First-principles data

[DFT-r2SCAN] Gd5Pt3 (P6_3/mcm, hexagonal): site moments (Pt) = -0.03 μB
[DFT-r2SCAN] MnPd3Al (Cmcm, orthorhombic): formation energy = -0.7 eV per atom
[r2SCAN+U] LaMn3Rh4O12 (Im-3, cubic): electrons per atom (filled shells, La 5d) = 1.1, band centre from the valence band top (filled shells, La 5d) = -4.62 eV, electrons per atom (filled shells, La 4f) = 0.2, band centre from the valence band top (filled shells, La 4f) = -2.95 eV, electrons per atom (filled shells, Mn 3d) = 4.9, band centre from the valence band top (filled shells, Mn 3d) = -4.54 eV
[DFT-r2SCAN] ZrSnTe (I4/mmm, tetragonal): reflectance (450 nm) = 47 %, reflectance (550 nm) = 48 %, reflectance (633 nm) = 53 %, reflectance (650 nm) = 53 %
[DFT-r2SCAN] Zr3NbBi (C2/m): electrons per atom (filled shells, Zr 4d) = 3.0, band centre from the Fermi level (filled shells, Zr 4d) = -1.56 eV, electrons per atom (filled shells, Nb 4d) = 4.3, band centre from the Fermi level (filled shells, Nb 4d) = -1.53 eV, electrons per atom (filled shells, Bi 6s) = 1.6, band centre from the Fermi level (filled shells, Bi 6s) = -11.49 eV
[DFT-r2SCAN] Y4Co2Zn3 (P2/m, monoclinic): mean Bader basin volume (Y) = 17.1 Å³, mean Bader basin volume (Co) = 19.8 Å³, mean Bader basin volume (Zn) = 26.0 Å³
[r2SCAN shifted to the HSE06 gap + spin-orbit coupling] AcI2F (R3m, rhombohedral): refractive index at long wavelengths = 2.00, electronic permittivity = 4.01, refractive index at 589 nm = 2.06, birefringence at long wavelengths = 0.055, birefringence at 589 nm = 0.061, Abbe number = 24
[DFT-r2SCAN] Ca5Au2Cd (I4/mcm, tetragonal) (remark: metallic, and in good metals electrons carry most of the heat): bulk over shear modulus = 2.17, longitudinal sound speed = 3.36 km/s, transverse sound speed = 1.80 km/s, mean sound speed = 2.01 km/s, Debye temperature = 194 K, minimum lattice thermal conductivity = 0.41 W/(m K)